Calculated properties

α-quartz SiO2 (P3221), As on Si's site next to C on Si's site, charge 0, spin 1/2, about C1 symmetry / hybrid DFT (HSE06) (remark: this charge is never the stable one) / net spin on all the As atoms 0.38 electrons / net spin on all the C atoms 0.00 electrons / net spin on all the O atoms 0.61 electrons / net spin on all the Si atoms 0.01 electrons
GaAs, O_As–Va_Ga center, charge state 0, S = 1, approximately Cs symmetry / r2SCAN on HSE06 geometries / net spin on all the As atoms 1.69 electrons / net spin on all the Ga atoms 0.30 electrons / net spin on all the O atoms 0.00 electrons